Simulation summary

amorphous Al2O3 between TiN(001) electrodes with 5.2 more O per nm², interstitial N (1.0 Å outside the electrode's outer plane; nearest its centre are N at 0.0 Å, N at 1.3 Å and Al at 1.9 Å) in a stack; PBEsol on r2SCAN geometries (remark: atoms' shifts narrowly missed their lab check; one small model of the interface; the stack has a lower, rebuilt form; includes a wider rearrangement of the stack; atoms move off their sites); defect-induced initial-state Ti 2p core-level shift for one atom 3.2 Å from the defect center: 0.02 eV; defect-induced initial-state Al 2p core-level shift for one atom 3.2 Å from the defect center: -0.16 eV; defect-induced initial-state Ti 2p core-level shift for one atom 3.4 Å from the defect center: 0.40 eV; defect-induced initial-state N 1s core-level shift for one atom 3.4 Å from the defect center: -0.11 eV
TiN(001)/a-ZrO2/TiN(001) (+5.2 O/nm²), interstitial O (1.9 Å into the amorphous ZrO2 from the electrode's outer plane; nearest its centre are O at 0.0 Å, Ti at 2.0 Å and Ti at 2.0 Å) in a stack; PBEsol on r2SCAN geometries (remark: atoms' shifts narrowly missed their lab check; one small model of the interface; includes a wider rearrangement of the stack); initial-state Ti 2p BE shift due to the defect for the atom with the lower of 2 distinct values 2.0 Å from its center: 0.11 eV; defect-induced ΔEB(Ti 2p) (initial state, one atom 2.0 Å from the defect center, higher of 2 distinct values there): 0.31 eV; defect-induced initial-state Zr 3d core-level shift for one atom 2.2 Å from the defect center: 0.04 eV; defect-induced initial-state O 1s core-level shift for one atom 2.4 Å from the defect center: -0.22 eV; defect-induced initial-state N 1s core-level shift for one atom 2.5 Å from the defect center: -0.06 eV; mean initial-state O 1s core-level shift (CLS) in binding energy due to the defect for 2 atoms at 2.5 Å from its centre: -0.01 eV
monoclinic HfO2(010) between TiN(001) electrodes, interstitial H (3.1 Å into the electrode from the electrode's outer plane; nearest its centre are H at 0.0 Å, Ti at 1.7 Å and Ti at 1.7 Å) in a stack; PBEsol on r2SCAN geometries (remark: atoms' shifts narrowly missed their lab check; one small model of the interface; the stack has a lower, rebuilt form); defect-induced initial-state Ti 2p core-level shift for one atom 3.5 Å from the defect center: 0.02 eV